C12H6Se6 (space group C2/c, no. 15) by r2SCAN+D3(BJ) (remark: without LO-TO splitting) => maximum zone-center phonon frequency (no LO-TO splitting) 3223 cm⁻¹
Bi2OS2 (space group P4/nmm, no. 129), external pressure of 8 GPa by HSE06+D3 => average volume per atom 19.5 Å³ per atom